Computed values

Task: estimate the r²SCAN result for monoclinic Bi2Sb2As3P (space group Cm).
Answer: energy of mixing ΔE_mix (reference states: BiSbAs2 and BiSbP2, both in space group Pm) 5.050 meV atom⁻¹